Simulation summary

Q: What does DFT-HSE06 give for TlSe-type InS2Tl?
A: The valence band complexity factor Nv*K* from HSE06 is 1.4, the minimum effective mass of holes over all directions at the HSE06 level is 0.46 m0, the largest principal hole effective mass (HSE06) is 2.36 m0, the minimum vertical separation between the two highest valence bands near the VBM (HSE06) is 1.01 eV, the assured Nv*K* for holes (HSE06) is 1.4 and the assured hole DOS mass mdh calculated with the HSE06 hybrid functional is 0.79 m0.

Q: What does DFT-r2SCAN give for Ca13O48Pb2Tc2Ti15 in P1 (remark: the magnetic order is undecided)?
A: The largest atom-resolved magnetic moment is 0.90 Bohr magnetons and the energy advantage of parallel spin alignment over the best alternative arrangement is 0.0 meV per magnetic atom.

Q: What does r2SCAN+U give for the (100) face of Al4MnNiO9 in Cc (remark: may be polar)?
A: The surface energy is 1.77 J/m².

Task: estimate the DFT-r2SCAN result for F3In6O9Tl in P1.
Answer: bulk elastic modulus 141 GPa

Task: estimate the DFT-r2SCAN result for CoRh2Cd in Fm-3m.
Answer: mass density 10.65 g/cm³, signed distance to the hull of all other phases (positive above) 134 meV per atom, cohesive energy (E_coh) 4.12 eV/atom and N(EF) 0.94 per eV per atom

Task: estimate the DFT-r2SCAN result for Al13Mo5 in C2/m.
Answer: cell volume per atom 14.9 A^3/atom

Q: What does DFT-r2SCAN give for the (2-1-11) face of N21Sr3Ti14 in P3?
A: The surface energy is 1.22 J/m².

Task: estimate the DFT-HSE06 result for Lu15O48TcW8 in P1.
Answer: calculated Eg 1.42 eV

Task: estimate the DFT-HSE06 result for Al4AuCu5Ga2O12 in P2/m.
Answer: calculated Eg 2.89 eV

Q: What does r2SCAN+rVV10 give for Mg8Bi7 in P-3m1?
A: The bulk elastic modulus is 42 GPa.

Task: estimate the DFT-r2SCAN result for AsHf6N12Zr7 in P-6m2.
Answer: mass density 10.05 g/cm³, signed distance to the hull of all other phases (positive above) 49 meV per atom, cohesive energy (E_coh) 7.19 eV/atom and N(EF) 0.15 per eV per atom

Q: What does DFT-PBEsol give for Co2CrSi2Ti in Pmn2_1?
A: The largest atom-resolved magnetic moment is 1.74 Bohr magnetons, the volume magnetization μ0M is 0.00 T, the abs((N_↑ − N_↓)/(N_↑ + N_↓)) at EF is 0.00 % and the energy advantage of parallel spin alignment over the best alternative arrangement is -34 meV per magnetic atom.